GaPO4 in #20, temp. 300 K / r²SCAN / κph ∥ a 5.2 W/mK / lattice thermal conductivity along the b axis 4.9 W/mK / c-axis lattice thermal conductivity 7.9 W/mK
Fe10LaSi2 in #71 / r²SCAN+SOC / μ_orb of La (spins ∥ c) -0.012 μ_B / μ_orb of Si (spins ∥ c) -0.003 μ_B / orbital moment μL of La for b-axis magnetisation -0.010 μ_B / orbital moment μL of Si for b-axis magnetisation -0.002 μ_B
I4/mmm In(001) on R3m Ga3PO7(11-20) / r²SCAN+rVV10 / interface dipole barrier -0.78 eV
MnIr4 in I4/m / r²SCAN+SOC / magneto-crystalline anisotropy energy E_MCA -0.76 meV per magnetic atom
Ca3Ge2 in #127 / r²SCAN / Ge–Ge nearest-neighbor distance 2.56 Å / dNN(Ca–Ge) 3.14 Å
Sn4GeTe4Se in #160, p-type transport / r²SCAN+SOC (remark: The undoped crystal's own electrons and holes change the coefficient by 10 μV/K or more up to 10¹⁸ per cm³ at 300 K, up to 10¹⁹ at 600 K and up to 10²⁰ at 900 K, and the second set's often at heavier doping and lower temperature too. Those values, of which some even have their sign reversed, hang on the gap, and on giving electrons and holes the same relaxation time. r2SCAN usually makes a gap too narrow. HSE06 gives these bands a gap of 0.17 eV) / thermoelectric power (TEP) at 600 K with doping of 1e+21 per cubic centimetre 62 μV/K
TiNbGe in P4/nmm / r²SCAN / paramagnetic Curie temperature θp -28 K
CuHfSiAs in #129, conduction-band electrons / r²SCAN+SOC (remark: The undoped crystal's own electrons and holes change the coefficient by 10 μV/K or more up to 10²¹ per cm³ at 300 K, up to 10²¹ at 600 K and up to 10²¹ at 900 K, and the second set's often at heavier doping and lower temperature too. Those values hang on the overlap, and on giving electrons and holes the same relaxation time. r2SCAN can close a real gap) / maximum PF/τ at 300 K 0.74 ×10¹⁰ W/(m K² s)
Sc3Fe in Cmcm / r²SCAN+SOC / μ_orb of Fe (spins ∥ c) 0.042 μ_B / iron orbital moment m_orb for S ∥ a 0.038 μ_B
Au3CoTi8 in #123 / r²SCAN+SOC / μ_orb of Co (spins ∥ c) 0.040 μ_B
AuSbO4 in #9, 197Au Mössbauer parameters / r²SCAN / nuclear quadrupole splitting of Au -2.20 mm/s / gold electric field gradient (Vzz) -20.4 ×10²¹ V/m² / η of the EFG at Au 0.31
KI2 in #139 / r²SCAN+rVV10 shifted to the HSE06 gap / α at 589 nm (direct transitions only) 9.7 per μm
CdCu2SiSe3S in #8 / r²SCAN / root-mean-square displacement of sulfur atoms along a at 298 K 0.095 Å / r.m.s. amplitude of vibration of sulfur parallel to the b axis at 298 K 0.104 Å / square root of the c-axis mean-square displacement (MSD) of S at 298 K 0.089 Å
PbCo(PO4)2 in C2/m / r²SCAN+U shifted to the HSE06 gap / calculated E_onset − Eg 0.42 eV / threshold energy for direct absorption of 10 per micrometer 2.71 eV / α at 589 nm (direct transitions only) 0.20 per μm / ideal PCE at 0.5 μm absorber thickness (direct transitions only) 14.6 %
rhombohedral LaAlO3 in R-3c, vacancy of O next to interstitial H / HSE06 (remark: the atom fills the vacancy) / complex binding energy (Va(O)^{0} + H(i)^{1+} ⇌ (Va(O)-H(i))^{1+}, positive = bound) 3.70 eV
lithiowodginite (Ta3LiO8) / r²SCAN / per-axis rms displacement of Li atoms from equilibrium at 0 K 0.099 Å
AuPd4Co in #47, 197Au Mössbauer parameters / r²SCAN / nuclear quadrupole splitting of Au -0.38 mm/s / gold electric field gradient (Vzz) -3.23 ×10²¹ V/m² / η of the EFG at Au 0.84
Nd2GeO5 in #14, point defect Va(Ge)^{0}, Ge-rich growth conditions / r²SCAN / defect formation enthalpy ΔHf 8.1 eV
ilmenite-type NbLiO3, point defect F(O) / r²SCAN with HSE06 band edges / classical barrier for nonradiative hole capture in charge state 0 1.76 eV
I-43d Y2C3(100) on Pa-3 PtAs2(100) / r²SCAN+rVV10 with HSE06 band edges (remark: this method failed a lab check: a barrier's change between two metals on one substrate) / ΦBp 0.30 eV
FeRu4ZnGa2 in P4/mmm / r²SCAN+SOC / magnetic anisotropy constant K 0.16 MJ/m³ / magneto-crystalline anisotropy energy E_MCA 0.11 meV per magnetic atom
TlCs6Te4 in #186 / r²SCAN+rVV10 / Cs 5p orbital occupancy per atom 6.0 / barycentre of the filled part of the Cs 5p band referenced to the valence band edge Ev -9.48 eV / Tl 6s orbital occupancy per atom 1.7 / barycentre of the filled part of the Tl 6s band referenced to the valence band edge Ev -5.47 eV / Tl 6p orbital occupancy per atom 1.5 / Te 5s orbital occupancy per atom 1.8
HfBaOS2 in #123 / HSE06+SOC / relaxation-time-normalized electrical conductivity of the undoped crystal at 900 K 2.5e-05 ×10¹⁸ per Ω m s
Cu8Mn in #139 / r²SCAN+SOC / μ_orb of Mn (spins ∥ c) 0.009 μ_B / manganese orbital moment m_orb for S ∥ a 0.010 μ_B
TaBa5N4F2 in #38 / r²SCAN shifted to the HSE06 gap / calculated E_onset − Eg 0.23 eV / threshold energy for direct absorption of 10 per micrometer 1.23 eV / α at 589 nm (direct transitions only) 4.0 per μm / ideal PCE at 0.5 μm absorber thickness (direct transitions only) 24.2 %
Au2Sr4BaO8 in #139, point defect K(Ba), Δμ at the growth limit of lowest defect ΔHf / r²SCAN with HSE06 band edges (remark: further charges may be stable) / energy of defect formation with the Fermi level at the gap centre 0.22 eV
IrTi2N in #166 / r²SCAN / iridium electric field gradient (Vzz) -16.8 ×10²¹ V/m² / η of the EFG at Ir 0.00
Fd-3m Bi2Sn2O7 (110)/R-3c LaAlO3 (11-20) heterointerface / r²SCAN+rVV10 with HSE06 band edges (remark: this method missed its lab check) / valence-band offset (film minus the substrate) -0.50 eV / conduction-band offset (film minus the substrate) -2.42 eV
MnRbTe2 in #119 / r²SCAN+SOC / μ_orb of Mn (spins ∥ c) 0.056 μ_B / μ_orb of Te (spins ∥ c) 0.057 μ_B / tellurium orbital moment m_orb for S ∥ a 0.065 μ_B
Pb3Sr5F in #140 / r²SCAN / Fermi-level density of states g(EF) in the presence of SOC 0.60 per eV per atom
CdO in #186, p-type transport / HSE06+SOC / thermoelectric power (TEP) at 600 K with doping of 1e+18 per cubic centimetre 732 μV/K / thermoelectric power (TEP) at 600 K with doping of 1e+19 per cubic centimetre 534 μV/K / thermoelectric power (TEP) at 600 K with doping of 1e+20 per cubic centimetre 338 μV/K / thermoelectric power (TEP) at 600 K with doping of 1e+21 per cubic centimetre 159 μV/K
anti-ThCr2Si2-type BiEr2O2 / r²SCAN / luminous transmittance T_lum for a 10 nm thin film 82 %